Computed values

AgNaO in I4/mmm, no. 139
functional: PBE+D3(BJ)
effective mass of electrons: 0.52 m_0

3R-MoS2 in R3m, at 1.5 GPa
functional: PET-OMat-S+D3(BJ) (machine-learned potential)
lowest zone-center optical phonon frequency (negative if imaginary): 286.6 cm-1

ilmenite CdO3Sn
functional: PBE
effective mass of electrons: 0.14 m_0

Ge2NiPd in Pmn21, no. 31, +2% uniaxial strain along [001]
functional: LAK
DOS within ~0.2 eV of E_F: 0.296 states/eV per atom

FeNaO6Y2 in R-3, no. 148
functional: r2SCAN
effective mass of electrons: 1.91 m_0

ordered MgS0.5Se0.5 in P3m1, no. 156
functional: PBEsol
E_f: -1.32 eV atom⁻¹

Li2MnMo3O8 in P63mc, no. 186
functional: PBE
crystallographic density D_x: 5.287 g cm⁻³
nearest-neighbor distance averaged over all atoms: 1.947 Å
unit cell dimension a: 5.811 Å
c-axis lattice parameter: 10.41 Å
average nearest-neighbor distance at the 6-coordinate Mo site: 2.051 Å

CuIn2Sn2 in C2/c, no. 15
functional: SevenNet-l3i5 (machine-learned potential)
Voigt–Reuss–Hill shear modulus: 8.03 GPa
VRH-averaged elastic modulus E: 22.85 GPa
VRH Poisson's ratio: 0.422
longitudinal sound velocity v_l (polycrystalline): 2.873 km s⁻¹
transverse elastic wave velocity in the polycrystal: 1.053 km s⁻¹
Debye temperature from elastic wave velocities: 122.9 K